Simulation summary

Compound	Symmetry	Method	Volume [Å³ per atom]
La2Pd2ZnSn	Pc	PBEsol	22.8